Simulation summary

| formula | space group | functional | result |
|---|---|---|---|
| Mg3Se2S | Cc | Boltzmann equation in r2SCAN+rVV10 | ratio of the best direction's lattice thermal conductivity to the worst's at 300 K by the Boltzmann equation in r2SCAN 1.21; lattice thermal conductivity in its worst direction at 300 K by the Boltzmann equation in r2SCAN 11.05 W/(m K); mean width of the phonons, as a share of their frequency, at 300 K by the Boltzmann equation in r2SCAN 0.78 %; mean lattice thermal conductivity in r2SCAN with dispersion forces at 300 K 12.2 W/(m K) |
| KTbZnTe3 | Cmcm | r2SCAN+rVV10 | density 5.51 g/cm³; energy above competing phases 15 meV/atom |